First-principles data

InGa₅As₃Bi₃ (P3m1) | WC | formation enthalpy -0.05 eV atom⁻¹